Crystal	Space group	System	Functional	Result	measured
monoclinic FeSiP₆	C2/m, #12	-	r2SCAN	Fe 3d PDOS per atom integrated over occupied states 7.1; DOS-weighted average of E − E_F over occupied Fe 3d states -2.24 eV; Si 3p PDOS per atom integrated over occupied states 2.6; DOS-weighted average of E − E_F over occupied Si 3p states -6.40 eV; P 3p PDOS per atom integrated over occupied states 3.4; DOS-weighted average of E − E_F over occupied P 3p states -4.95 eV	-
hexagonal Co₆RhPt	P6̄m2, #187	-	r2SCAN	perceptual lightness L* 87; a* 0.00; b* 1; CIELAB chroma C* 1	-
monoclinic Ca₃Cu₃(AsO₄)₄	C2, #5	-	r2SCAN	net magnetic moment μ 0.04 Bohr magnetons per atom	-
rhombohedral Y₄AuZn₂Al	R3̄m, #166	-	r2SCAN	interband contribution to ε_2 at 3 eV 13; interband contribution to ε_2 at 5 eV 4.6	-
rhombohedral RbGeBr₃	R3m, #160	-	r2SCAN+rVV10 shifted to the HSE06 gap	long-wavelength index of refraction 2.35; ε_∞ 5.50; 589 nm refractive index 2.64; optical anisotropy Δn in the long-wavelength limit 0.002; Δn at 589 nm 0.033; photon energy at which the direct absorption coefficient reaches 1 μm⁻¹ 1.36 eV	-
monoclinic Pb₂P₂S₆	P2₁/c, #14	-	r2SCAN	shear modulus 15.7 GPa; Young's modulus (Y) 40.7 GPa; negative ratio of transverse to axial strain 0.30; mass per unit volume 4.65 g/cm3; incompressibility K 33.3 GPa; elastic anisotropy index Aᵁ 0.58	density 4.66 g/cm³ (monoclinic)
triclinic C₁₈H₃₂N₈O₂	P1̄, #2	-	r2SCAN+rVV10	average volume per atom 8.3 A^3/atom	-
monoclinic LiSbP₄O₁₂	C2/c, #15	121Sb Mössbauer spectrum	r2SCAN	chemical isomer shift of antimony with respect to InSb -11.60 mm/s; quadrupole coupling eQV_zz at the Sb site 3.43 mm/s; V_zz(Sb) -7.83 ×10²¹ V/m²; antimony electric field gradient (EFG) asymmetry parameter 0.73	-
monoclinic Sc₅MgAs₆	C2/m, #12	-	r2SCAN	E_form -1.38 eV/atom	-
monoclinic Y₂Pd₃Ge₂	C2/m, #12	-	r2SCAN	resistivity–mean free path product along the worst axis 39.0 ×10⁻¹⁶ Ω m²	-
Ba2LaSbO6	C2/m	-	r2SCAN	energy separation ΔE to the next valence band 0.03 eV	-
KLiUBr6	P-31c	-	HSE06	computed min. direct gap 3.14 eV	-
hexagonal LiEu₄(CN₂)₃I₃	P6₃/mmc, #194	-	r2SCAN	avg. Bader vol. (Li) 4.0 Å3; avg. Bader vol. (Eu) 20.0 Å3; avg. Bader vol. (C) 6.8 Å3; avg. Bader vol. (N) 16.3 Å3; avg. Bader vol. (I) 44.5 Å3	-
Ag8Ga6Sn	R-3	-	r2SCAN	V_zz(Ga) -3.98 ×10²¹ V/m²; gallium electric field gradient (EFG) asymmetry parameter 0.40; magnitude of the Ga quadrupole coupling constant 16.5 MHz; highest nuclear quadrupole resonance frequency of gallium 8.45 MHz; V_zz(Sn) -11.9 ×10²¹ V/m²; tin electric field gradient (EFG) asymmetry parameter 0.00	-
tetragonal Sr₁₁Os₄O₂₄	I4₁/a, #88	-	r2SCAN	computed min. direct gap 0.25 eV; computed energy gap including spin-orbit interaction 0.18 eV	-
monoclinic Mn₂TiO₆	C2/m, #12	-	r2SCAN+U+rVV10	c-axis electron effective mass 1.8 m₀; effective mass of electrons along the crystallographic b axis 1.9 m₀; effective electron mass along a* 35 m₀	-
Rb2Mg3SiAs4	C222	-	r2SCAN+rVV10	electron DOS mass m_de 1.1 m₀; effective DOS N_c (T = 300 K) 2.8e+19 cm^-3; energy separation to the next conduction band 0.71 eV; m_h 0.84 m₀; effective hole mass for density of states calculations 1.3 m₀; valence band effective density of states N_v at 300 K 3.5e+19 cm^-3	-
RbTbS2	R-3m	-	r2SCAN+rVV10	V_zz(Rb) -6.76 ×10²¹ V/m²; rubidium electric field gradient (EFG) asymmetry parameter 0.00; magnitude of the Rb quadrupole coupling constant 21.8 MHz; highest nuclear quadrupole resonance frequency of rubidium 10.9 MHz; V_zz(S) -0.072 ×10²¹ V/m²; sulfur electric field gradient (EFG) asymmetry parameter 0.00	-
trigonal AcZnPuO₆	P312, #149	-	r2SCAN	Pu-site μ_spin magnitude (incl. SOC) 1.09 Bohr magnetons; net spin moment μ_S from a spin-orbit calculation 0.97 μB per formula unit	-
tetragonal Mg₂Pd₃	P4/mmm, #123	-	r2SCAN	E_form -0.59 eV/atom	-
KCuHgF6	P312	-	r2SCAN shifted to the HSE06 gap	long-wavelength index of refraction 1.57; ε_∞ 2.47; 589 nm refractive index 1.61; optical anisotropy Δn in the long-wavelength limit 0.073; Δn at 589 nm 0.091; V-number 19	-
AuAl	Pnma	-	r2SCAN	bulk elastic modulus 117 GPa	-
monoclinic VSe₄	C2/c, #15	-	r2SCAN+rVV10	E(VB) − E(VB−1) in the spin channel of the valence-band maximum 0.00 eV	-
tetragonal CuGaI₄	I4̄, #82	-	r2SCAN+rVV10	VBM-referenced center of mass of the occupied I 5p partial DOS -2.53 eV	-
tetragonal Ag₃Au₁₂Al	P4/mmm, #123	-	r2SCAN	resistivity–mean free path product along the worst axis 12.3 ×10⁻¹⁶ Ω m²	-
hexagonal BaPtAl₉	P6₃/mmc, #194	-	r2SCAN	resistivity–mean free path product along the worst axis 29.5 ×10⁻¹⁶ Ω m²	-
rhombohedral Cr₂Ru₂N	R3̄m, #166	-	r2SCAN	density of states at the Fermi energy 0.59 per eV per atom	-
monoclinic K₂SnI₂Br₂	C2/m, #12	-	r2SCAN+rVV10 shifted to the HSE06 gap	n (λ = 589 nm, E nearly ⊥ bc) 2.04; n (E ∥ b, λ = 589 nm) 2.23; refractive index n for 589 nm light polarised at 4° to the c axis 2.24	-
tetragonal SrAg₂Zn₂	I4/mmm, #139	-	r2SCAN	interband contribution to ε_2 at 0.5 eV 66; interband contribution to ε_2 at 0.75 eV 37; interband contribution to ε_2 at 1 eV 31; interband contribution to ε_2 at 1.25 eV 37; interband contribution to ε_2 at 1.5 eV 23; interband contribution to ε_2 at 2 eV 11	-
hexagonal Ca₂Rh₁₂Ge₇	P6̄, #174	-	r2SCAN	density of states at the Fermi energy 0.47 per eV per atom	-
K3NpMo2O10	P-1	-	r2SCAN	max. atomic-sphere spin moment m_s 1.56 Bohr magnetons	-
apatite-type Ba₅Mn₃O₁₂Cl	-	-	r2SCAN+U	ab-plane hole mass 19 m₀; hole effective mass along [001] 4.4 m₀	-